Simulation summary

Formula, Case, Method, Remark, Co-adsorption energy of both molecules before reaction (negative if bound) [eV], Reaction energy (from the separated reactants to the separated products) [eV], "Reaction energy (from the separated reactants to the adsorbed products, before desorption) [eV]", Desorption energy of the gaseous product [eV]
"a-SiO2 surface, OH coverage 4.1 nm⁻²", "etch step (*O)2SiF2 + HF(g) + HF(g) → (*O)SiF3 + *OH + HF(g) (HF breaking the Si-O back bond, with a second HF as the proton's relay; once the site has reacted with 1 HF), starting geometry around one Si atom: Si-F bonds of 1.57 and 1.58 Å, Si-O bonds of 1.59 and 1.61 Å, in a cell of 1.45 nm²", rev-vdW-DF2//r²SCAN+rVV10, "not checked against measurements; one patch of a glass that a learned potential made; one site of one small amorphous model; the surface is metastable, as it has a lower form", -1.21, -0.62, -1.14, 0.52